1. Na2NbF6 (space group P42/mnm): r2SCAN meta-GGA (remark: the magnetic order is undecided) maximum on-site magnetic moment 0.47 μB, μ_0M_s 0.09 T, energy gain of the FM state over the most stable alternative spin configuration 0.0 meV per magnetic atom